- SrPtAl2(10-10) slab (space group R-3m), 9.9 Å film: HSE06 (remark: doubtful: it includes the strain energy of another functional's geometry) surface energy per unit area 1.20 J m-2